Crystal & Space group & Functional & Lowest optical phonon at the zone centre (negative if imaginary) [cm⁻¹] \\
\hline
NiV2F12 & P-1 & rVV10 & 81.83 \\
Mg2YPd & Cmcm & DFT-PBEsol & 71.86 \\
InGa2BAs4 & R3m & DFT-PBEsol & 39.36 \\
CdZn3S3Se & Cm & DFT-PBEsol & 50.50 \\
AgBiOSe & P4/nmm & DFT-PBEsol & 38.72 \\
Co4Ni & C2/m & MEAM (force field) & 167.3 \\
ScPdP & P-62m & DFT-PBEsol & 93.39 \\
CaRuIrSi2 & I-4m2 & PET-OMat-S (machine-learned potential) & 158.0 \\